Calculated properties

With HSE06, we obtain for Ru_Zr in monoclinic ZrO2 (M_tot = 3 μ_B at q = +1, M_tot = 2 μ_B at q = 0) (remark: from an extrapolated curve; such barriers missed their lab check, and real ones can be far lower) a height of the crossing point above the initial-state minimum in the configuration coordinate diagram, electron capture at q = +1 of 2.07 eV. With HSE06, we obtain for C_O in beta-Ga2O3 (at the O site with 3 Ga neighbors (average distance 1.87 Å), spin moment 1 μB in the +5 charge state and 0 μB in the +4 charge state) (remark: it has rearranged away from the named sites; the same atoms are lower as another defect; an unsure charge correction; one vibration describes it poorly; such barriers missed their lab check, and real ones can be far lower) a height of the crossing point above the initial-state minimum in the configuration coordinate diagram, electron capture at q = +5 of 1.33 eV and a Marcus activation energy for electron capture by the defect in charge state +5 of 0.49 eV. Calculations on Rh_Si in beta-Si3N4 (spin state with total moment 3 μB for defect charge -2 and 2 μB for defect charge -3, metastable form of the defect at charge -3) with r²SCAN (remark: a lower electronic state was found; one charge is never the lowest (negative U); one vibration describes it poorly; from an extrapolated curve; such barriers missed their lab check, and real ones can be far lower) yield a classical barrier for hole capture at charge state -3 (configuration-coordinate diagram) of 2.49 eV. With HISS, we obtain for interstitial O in InGaZnO4 (P2/m) (with its cations ordered, net spin 1 μB at charge -1 and 0 μB at charge -2) (remark: one charge is never the lowest (negative U); such barriers missed their lab check, and real ones can be far lower) a height of the crossing point above the initial-state minimum in the configuration coordinate diagram, electron capture at q = -1 of 0.07 eV, a Marcus activation energy for electron capture by the defect in charge state -1 of 0.03 eV and a hole capture barrier from Marcus theory (initial charge state -2) of 0.15 eV. Calculations on P on Hf's site in monoclinic HfO2 (P21/c) (net spin 0 μB at charge +1 and 1 μB at charge 0, in a metastable form at charge 0) with HISS (remark: one charge is never the lowest (negative U); from an extrapolated curve; such barriers missed their lab check, and real ones can be far lower) yield a height of the crossing point above the initial-state minimum in the configuration coordinate diagram, electron capture at q = +1 of 0.07 eV and a Marcus activation energy for electron capture by the defect in charge state +1 of 0.08 eV. With DD-r2SCAN, we obtain for Sc_In in bixbyite In2O3 (at the In site with 6 O neighbors (average distance 2.19 Å), spin moment 1 μB in the +1 charge state and 0 μB in the 0 charge state) (remark: such barriers missed their lab check, and real ones can be far lower) a height of the crossing point above the initial-state minimum in the configuration coordinate diagram, electron capture at q = +1 of 0.41 eV. Calculations on Fe on Si's site in zinc-blende SiGe (F-43m) (an ordered alloy, net spin 4 μB at charge 0 and 5 μB at charge -1) with HISS (remark: the spin is unsure; from an extrapolated curve; such barriers missed their lab check, and real ones can be far lower) yield a classical barrier for hole capture at charge state -1 (configuration-coordinate diagram) of 0.24 eV. Calculations on P on Si's site next to a vacancy of O in α-quartz SiO2 (P3221) (net spin 0 μB at charge +3 and 1 μB at charge +2, in a metastable form at charge +3) with DD-r2SCAN (remark: the pair isn't bound at some charges; an unsure charge correction; the carrier changes its orbital on the way; such barriers missed their lab check, and real ones can be far lower) yield a classical barrier for hole capture at charge state +2 (configuration-coordinate diagram) of 0.11 eV and a hole capture barrier from Marcus theory (initial charge state +2) of 0.13 eV.